Computed values

compound  space group  system  functional  remark  result
CsCl-type cobalt monosilicide  Pm-3m  Zn on the Co site (Zn_{Co}), 1 in 16  MS-B86bl  doubtful: it includes the strain energy of another functional's geometry  substitution energy E_sub 3.49 eV
ordered PtS1.5Se0.5  C2/m  nanosheet, 2 layers  LDA  -  m_h* (harmonic average over directions) 0.953 m_0
Hf3Ta2Ge3  P6_3/mcm  neutral interstitial Ne atom (Ne_{i}), 32-atom cell  PBEsol  -  mean density of states in a window of roughly ±0.4 eV centred on E_F 0.517 states/eV per atom
gadolinium monosilicide  -  slab model of the (010) surface, about 8 Å thick, with Ti for the outermost Gd  r²SCAN  -  net magnetization 2.22 μ_B/atom
ordered Ga0.5Al0.5BP2  Cm  neutral P-site vacancy (V_{P}) (site 3 of 4), 32-atom cell, from the pure elements  HSE06  doubtful: it includes the strain energy of another functional's geometry  formation energy 4.56 eV
PbCuF4  C2/m  (010)-oriented surface, 8.6 Å film  r²SCAN  -  computed E_gap 1.20 eV
Ta6Ru5Rh  -  (100) film, about 12 Å thick ({110} on the underlying tetragonal axes)  HSE06  -  electron work function 4.55 eV
NbPd2Al3  P4/mmm  V substituting for Nb, 1 in 4  HISS  -  mean density of states in a window of roughly ±0.4 eV centred on E_F 0.258 states/eV per atom